DFT results

Formula, Space group, System, Method, Remark, Perpendicular strain ε⊥ along the (0001) normal [%]
RuCo3Si4, #146, (0001)-plane biaxial strain: -0.75%, GGA-PBE, -, 0.599
CdZnO2, P3m1, +1.5% biaxial strain in the (0001) plane, GGA-PBEsol, -, -1.555
InGa5Al2Se8, #156, (0001)-plane biaxial strain: +3%, PBE+D3(BJ), -, -1.934
Hg2SSe, P3m1, -1.2% biaxial strain in the (0001) plane, GGA-PBEsol, -, 1.124
WMoSe2Te2, #187, (0001)-plane biaxial strain: -2.25%, PBE+D3(BJ), -, 0.976
Al2NP, #156, (0001)-plane biaxial strain: +0.75%, GGA-PBE, -, -0.369
SnHf5N8, R-3m, -2% biaxial strain in the (0001) plane, GGA-PBE, -, 1.632
Be2YN2Cl, #187, (0001)-plane biaxial strain: -0.8%, GGA-PBE, -, 0.085
CrMoN2, #194, (0001)-plane biaxial strain: +3.6%, GGA-PBEsol, -, -1.847
Cu2InAlO4, P-3m1, +1.6% biaxial strain in the (0001) plane, GGA-PBEsol, -, -0.790
ordered InP0.8Sb0.2, #160, (0001)-plane biaxial strain: -1%, GGA-PBEsol, -, 0.622
1T-HfS2, P-3m1, +1.6% biaxial strain in the (0001) plane, PBE+D3(BJ), -, -0.638
TaV2MoSe6, #146, (0001)-plane biaxial strain: +1.5%, GGA-PBE, doubtful, -1.656
Ru2IrCo, #156, (0001)-plane biaxial strain: +1%, GGA-PBE, -, -0.604
C14 TiMn2, -, (0001)-plane biaxial strain: +2.4%, GGA-PBE, -, -2.261
Ti2AlN, #194, (0001)-plane biaxial strain: -2.4%, GGA-PBE, -, 1.469